| Formula | Space group | Case | Theory | Remark | Result |
|---|---|---|---|---|---|
| Mg + Ar system (two neutral atoms in free space) | - | spin-polarized (unrestricted), lowest state found | scalar-relativistic r²SCAN | - | ⟨S²⟩ at 1.5 Å 0.00; ⟨S²⟩ at 1.6 Å 0.00; ⟨S²⟩ at 1.8 Å 0.00; ⟨S²⟩ at 2 Å 0.00; ⟨S²⟩ at 2.2 Å 0.00; ⟨S²⟩ at 2.4 Å 0.00 |
| RuAl(110) with 1.0 Cl per nm² on the terrace | - | etch step *AlCl2 + *Cl → AlCl3(g) (the Al is an adatom, and takes Cl from the terrace), periodic surface cell, 1.00 nm² in area | r²SCAN+rVV10 | r2SCAN+rVV10's magnetism here may be an artefact | qTS(Al) of the reacting atom (Bader) 2.12 e; qTS(Cl) of the reacting atom (Bader) -0.76 e |
| clean α-Al2O3(0001) slab | - | surface Al atom (bonded to 3 O and H; 0.3 Å above the adsorbate-free surface's top heavy atom; one of 2 alike) beside reacted SiH4 (split into SiH3 (on Al and O) and H (on Al)), θ = 0.73 nm⁻² | HSE06 ΔSCF on r²SCAN+rVV10 geometries | its lab check passed, but had no case like this; its calibration, in a metal, may not carry over; other products may be lower | Al 2p3/2 core ionization energy (relative to the vacuum level of the surface with no adsorbate, calibrated using one experimental peak) 78.62 eV |
| layered hexagonal GaN (layers constrained to be planar) with 33.3% of the cations replaced by Sc atoms that fill adjacent basal planes one after another | - | Ga32Sc16N48 cell at its equilibrium lattice parameters | DFT-r2SCAN | not checked against measurements | E − Ewz 238.9 meV per formula unit |
| amorphous ternary oxide containing gallium and zinc in a mole ratio of 5 to 1 | - | Ga atom (neighbours O at 1.79, 1.84 and 1.90 Å; nearest metal Ga at 2.66 Å; 2.11 Å from the defect) with the most spin in its sphere at an O vacancy (charge +1; the missing O was bonded to 3 Ga; nearest metals Ga at 1.9 Å, Ga at 2.1 Å, Ga at 2.4 Å, Ga at 2.4 Å and Ga at 3.2 Å) | DFT-r2SCAN | a learned potential made the glass; this form is never the stable one in HSE06 | s contribution to the local spin moment in the PAW sphere 0.057 electrons; spin-up minus spin-down p occupancy of the atom's PAW sphere 0.091 electrons; d contribution to the atomic spin moment inside the PAW sphere 0.017 electrons |
| H adsorbed on clean Ir(100), coverage 0.9 nm⁻² | - | reaction H(g) → H(surface), periodic surface cell, 1.18 nm² in area | RPBE//r²SCAN+rVV10 | r2SCAN+rVV10 missed its lab check | integral reaction energy at this coverage, averaged from zero coverage -2.79 eV |
| beta-Ga2O3 | C2/m | vacancy on O's site, threefold (two tetrahedral Ga neighbors) O site, charge +2, no free-carrier scattering, averaged over directions | r²SCAN + T-matrix and Boltzmann transport | this method missed its lab check on dopants that give free carriers; the defect's scattering is probably a little low; a lower structure may have been missed; this charge state may not be the stable one | defect density threshold for 10% suppression of κph at T = 300 K 2.4e+19 cm⁻³; defect density threshold for 50% suppression of κph at T = 300 K 4.4e+20 cm⁻³ |
| GeF(NH2)2 + F⁻ channel of DEA to gaseous GeF2(NH2)2 | - | - | CCSD(T)//ωB97X-D3(BJ) | not checked against measurements | thermochemical threshold Eth(0 K) 2.35 eV |
| a-SiO2 with a surface OH coverage of 4.1 per nm² | - | reaction OH* + BuNH2 → C4H10N* + H2O (BuNH2 = butylamine), 10 Pa gas pressure, 1.45 nm² cell | transition-state theory on r²SCAN+rVV10 | this method missed its lab check on sticking probabilities; a lower path may exist; one patch of a glass that a learned potential made; the slab has a lower form | Ea(from adsorbed state, 250 °C) in the Arrhenius rate law 1.63 eV; log10(A / s⁻¹) for the reaction from the adsorbed state at 250 °C 12.5; log10 of the rate constant from the adsorbed state in s⁻¹ at 250 °C -3.2; log10(k_−1/s⁻¹) for the reverse step at 250 °C 9.6; log10 of the reactive sticking coefficient at 250 °C -9.4 |
| the gas-phase reaction GaMe2(OtBu) → GaMe2 + OtBu | - | - | r²SCAN-D4//PBE0-D3(BJ) | not checked against measurements | bond dissociation enthalpy (BDE) at 298 K 380.4 kJ mol⁻¹ |
| reaction Ru(Me-amd)(CO)* → Ru(CO)* + Me-amd* on Ru(10-11) | - | Me-amd: N,N'-dimethylacetamidinate | r²SCAN+rVV10//rev-vdW-DF2 | this method puts whole depositions too far uphill; close to its periodic image, so may depend on the cell's size | reaction energy relative to isolated adsorbed species, without coadsorbate interactions -0.22 eV |
| sublimation Al2(C2H6NO)2(Et)4(s) → Al2(C2H6NO)2(Et)4(g) (C2H6NO has SMILES NCC[O-]) | - | crystalline molecular solid, P21/c symmetry, primitive-cell Z = 2 | rev-vdW-DF2 | this method missed its lab check on differences between like compounds | zero-point energy change on sublimation -5.8 kJ mol⁻¹ |